low-density amorphous InGaZnO4 (5.53 g/cm³), O atom (bonded to 1 Ga and 2 Zn; to 1 In, 1 Ga and 2 Zn without the defect; 3.33 Å from the defect) at interstitial H (charge -1; as H on metal; nearest metals In at 1.7 Å, Zn at 2.7 Å, In at 2.7 Å, Zn at 3.9 Å and Ga at 3.9 Å) by HSE06 on r2SCAN geometries (remark: such values missed their lab check; a learned potential made the glass; usually not the lowest form at this charge; includes a lasting rearrangement of the glass) → quadrupole coupling C_Q of ¹⁷O 3.09 MHz
zinc-blende AlAs in F-43m, H on As's site, neutral, H relaxed off the site, like an interstitial beside a vacancy, 1e20 defects/cm³ by PBEsol (partly with r2SCAN force constants) + T-matrix and Boltzmann transport (remark: the same calculation in r2SCAN missed its lab check) → lattice thermal conductivity at 200 K 28.8 W/(m K), lattice thermal conductivity at 400 K 17.9 W/(m K), lattice thermal conductivity at 600 K 13.3 W/(m K)
Hf0.5Zr0.5O2 (polar orthorhombic Pca2₁) doped with Tm on 18.8% of the cation sublattice and charge-balanced by vacancies on 4.69% of O sites, stress-free, one quasi-random Hf13Zr13Tm6O61 cell by DFT-HSE06 (remark: not checked against measurements; the polar phase is strongly distorted) → Hill bulk modulus 206 GPa, Hill shear modulus 89 GPa
fourth transition state in the aqueous cleavage of the Si-N bond of Si(NH2)2F-NHSiH3 (a cluster model of silicon nitride) by NH3, 3 further explicit waters, etchant at 1 mol/L, associative path; at this point: H transfer by ωB97M-V/SMD//B3LYP-D4 → Si-N Wiberg bond order (bond to the leaving group) 0.50, intrinsic atomic orbital charge on the central Si 1.76 e, intrinsic atomic orbital charge on the leaving N -1.01 e